Calculated properties

[PBEsol on HSE06 geometries] zinc-blende GaAs in F-43m, S on As's site next to a vacancy of Ga, charge 0, spin 1, about Cs symmetry, nucleus: As with 4 Ga at 2.45 to 2.47 Å, 4.07 Å from the atom with the most spin, mean of 2 alike (remark: the ground state is unsure; the isotropic part lacks core polarization; in a test radical the isotropic part was over 25% off the all-electron value): ⁷⁵As isotropic hyperfine coupling constant a_iso = 6.32 MHz, ⁷⁵As anisotropic HFCC (A∥ − A_iso)/2 = 7.34 MHz